Simulation summary

According to B2GP-PLYP-D3(BJ)//ωB97X-D3(BJ), the gas-phase dissociative electron attachment e⁻ + AlH(tBu) → AlH⁻ + tBu (remark: not checked against measurements) has a reaction threshold energy from thermochemistry at 0 K of 1.31 eV.
According to r2SCAN-D4//ωB97X-D3(BJ), the reaction HOCO(g) + e⁻ → CO(g) + OH⁻(g) (parent molecule: hydroxyformyl radical) (remark: not checked against measurements) has a reaction threshold energy from thermochemistry at 0 K of -0.19 eV.
At the r2SCAN-D4//ωB97X-D3(BJ) level, O⁺ fragment ion production via e⁻ + CrOCl2 → CrCl2 + O⁺ + 2e⁻ in the gas phase (remark: not checked against measurements) shows a reaction threshold energy from thermochemistry at 0 K of 18.94 eV.
According to ωB97M-V//ωB97X-D3(BJ), the electron-induced dipolar dissociation of gaseous SbHBr2 into Br⁻ and SbHBr⁺ (remark: not checked against measurements) has a reaction threshold energy from thermochemistry at 0 K of 7.74 eV.
According to ωB97M-V//ωB97X-D3(BJ), the gas-phase dissociative ionization e⁻ + HNEtMe → C2H5⁺ + NHMe + 2 e⁻ (parent molecule: ethylmethylamine) has a reaction threshold energy from thermochemistry at 0 K of 11.43 eV.
According to ωB97M-V//ωB97X-D3(BJ), F atom elimination from OsF6 upon gas-phase electron capture to leave the OsF5⁻ anion (remark: not checked against measurements) has a reaction threshold energy from thermochemistry at 0 K of -0.89 eV.
According to B2GP-PLYP-D3(BJ)//ωB97X-D3(BJ), the gas-phase dissociative electron attachment e⁻ + SiF3O → SiOF2 + F⁻ (remark: not checked against measurements) has a reaction threshold energy from thermochemistry at 0 K of 0.78 eV.
According to CCSD(T)//ωB97X-D3(BJ), the gas-phase dissociative electron attachment e⁻ + SeF6 → SeF5 + F⁻ (remark: not checked against measurements) has a reaction threshold energy from thermochemistry at 0 K of 0.62 eV.
At the ωB97M-V//ωB97X-D3(BJ) level, the gas-phase dissociative ionization e⁻ + GeMe(OMe)2 → Ge(OMe)2 + CH3⁺ + 2 e⁻ (remark: not checked against measurements) shows a reaction threshold energy from thermochemistry at 0 K of 10.66 eV.
According to PBE0-D3(BJ)//ωB97X-D3(BJ), the gas-phase ion-pair formation e⁻ + Ti(NCO)(OMe)3 → Ti(OMe)3⁺ + NCO⁻ + e⁻ (remark: not checked against measurements) has a reaction threshold energy from thermochemistry at 0 K of 7.55 eV.
According to ωB97M-V//ωB97X-D3(BJ), the gas-phase dissociative electron attachment e⁻ + CF3CHFCF3 → CF3CHFCF2 + F⁻ (parent molecule: 1,1,1,2,3,3,3-heptafluoropropane) (remark: not checked against measurements) has a reaction threshold energy from thermochemistry at 0 K of 1.99 eV.
At the B2GP-PLYP-D3(BJ)//ωB97X-D3(BJ) level, H⁺ fragment ion production via e⁻ + Zr(O)H → ZrO + H⁺ + 2e⁻ in the gas phase (remark: not checked against measurements; a ground state's spin is unsure) shows a reaction threshold energy from thermochemistry at 0 K of 16.28 eV.
At the ωB97M-V//ωB97X-D3(BJ) level, the gas-phase dissociative electron attachment e⁻ + GeH2 → GeH + H⁻ (remark: not checked against measurements) shows a reaction threshold energy from thermochemistry at 0 K of 2.14 eV.
According to B2GP-PLYP-D3(BJ)//ωB97X-D3(BJ), the gas-phase dissociative ionization e⁻ + GaH2Et → GaH2⁺ + C2H5 + 2 e⁻ (remark: not checked against measurements) has a reaction threshold energy from thermochemistry at 0 K of 9.94 eV.
At the ωB97M-V//ωB97X-D3(BJ) level, the gas-phase dissociative ionization e⁻ + SiCpH2 → SiCpH⁺ + H + 2 e⁻ (remark: not checked against measurements) shows a reaction threshold energy from thermochemistry at 0 K of 9.46 eV.
At the ωB97M-V//ωB97X-D3(BJ) level, the electron-induced dipolar dissociation of gaseous FeBr(CO)2 into Br⁻ and Fe(CO)2⁺ (remark: not checked against measurements; a ground state's spin is unsure) shows a reaction threshold energy from thermochemistry at 0 K of 6.71 eV.
At the B2GP-PLYP-D3(BJ)//ωB97X-D3(BJ) level, the gas-phase dissociative electron attachment e⁻ + RhCp(CO)(SMe2) → RhCp(CO)⁻ + Me2S (remark: not checked against measurements) shows a reaction threshold energy from thermochemistry at 0 K of 0.34 eV.
According to B2GP-PLYP-D3(BJ)//ωB97X-D3(BJ), the gas-phase dissociative electron attachment e⁻ + iPrOH → iPr⁻ + OH (parent molecule: isopropanol) (remark: not checked against measurements) has a reaction threshold energy from thermochemistry at 0 K of 4.27 eV.
According to PBE0-D3(BJ)//ωB97X-D3(BJ), the gas-phase dissociative ionization e⁻ + GeMe3(NH2) → GeMe3 + NH2⁺ + 2 e⁻ (remark: not checked against measurements) has a reaction threshold energy from thermochemistry at 0 K of 14.76 eV.
According to r2SCAN-D4//ωB97X-D3(BJ), dissociative ionization of gaseous Ti(OH)3 by electron impact to give Ti(OH)2 + OH⁺ + 2 e⁻ (remark: not checked against measurements) has a reaction threshold energy from thermochemistry at 0 K of 18.10 eV.
At the PBE0-D3(BJ)//ωB97X-D3(BJ) level, the gas-phase dissociative electron attachment e⁻ + AlCl3(PH3) → AlCl3⁻ + PH3 (remark: not checked against measurements) shows a reaction threshold energy from thermochemistry at 0 K of -0.58 eV.
At the r2SCAN-D4//ωB97X-D3(BJ) level, the gas-phase ion-pair formation e⁻ + CF3CH=CHF → CF3CHCF⁺ (rearranged) + H⁻ + e⁻ (parent molecule: (E)-1,3,3,3-tetrafluoropropene) (remark: not checked against measurements) shows a reaction threshold energy from thermochemistry at 0 K of 10.80 eV.
According to ωB97M-V//ωB97X-D3(BJ), the reaction RuH2Cl(g) + e⁻ → RuHCl(g) + H⁻(g) (remark: not checked against measurements; a species has a lower, rearranged form; a ground state's spin is unsure) has a reaction threshold energy from thermochemistry at 0 K of 1.80 eV.
According to CCSD(T)//ωB97X-D3(BJ), the gas-phase dissociative ionization e⁻ + EtPO3H2 → PO(OH)2 + C2H5⁺ + 2 e⁻ (parent molecule: ethylphosphonic acid) (remark: not checked against measurements) has a reaction threshold energy from thermochemistry at 0 K of 12.00 eV.